Formula & Symmetry & Functional & Remark & Result \\
\hline
B1 Ga6 & #2 & DFT-r2SCAN & - & density 5.72 g/cm³; energy above competing phases 79 meV/atom; cohesive energy 3.24 eV/atom; states at Fermi level 0.17 per eV per atom \\
Al3 Co1 Ni1 & #116 & DFT-r2SCAN & the magnetic order is undecided & net magnetic moment 0.05 μB per atom \\
Ba4 Ir1 O8 & #152 & DFT-r2SCAN & - & gain of a spin spiral over the lowest collinear order 1.7 meV per magnetic atom; twist of the spin spiral 408 ° per nm; period of the spin spiral 9 Å; angle from collinear of the spiral's nearest spins that turn 60 ° \\
Cu2MnIn2V4O16 & C2/m & r²SCAN+U & - & bulk modulus 111 GPa \\
Ba2NiThO6 & P63/mmc & DFT-r2SCAN & - & shear modulus 56 GPa; Young's modulus 145 GPa \\
Bi2 Co1 O6 Sn1 & #2 & r²SCAN+U+rVV10 & - & density 7.81 g/cm³ \\
VCo2Pt & I-4m2 & DFT-r2SCAN & - & shear modulus 115 GPa; Young's modulus 292 GPa \\
Mg2WSe4 & P-4m2 & r²SCAN+rVV10 & - & volume 22.5 Å³ per atom \\
Cu5 Ga1 O4 & #11 & DFT-r2SCAN & - & largest atomic moment 0.58 μB; magnetisation 0.00 T; size of the spin polarisation at Fermi level 0.00 %; lead of parallel spins over the best other order -17 meV per magnetic atom \\
NdHfAl2 & Pbcm & DFT-r2SCAN & - & density 6.75 g/cm³; energy above competing phases 57 meV/atom; states at Fermi level 0.62 per eV per atom \\
CrMo2O6 & P21/c & r²SCAN+U & - & formation energy -2.08 eV per atom \\
B4 Be4 Nb3 V1 & #187 & DFT-r2SCAN & - & bulk modulus 231 GPa \\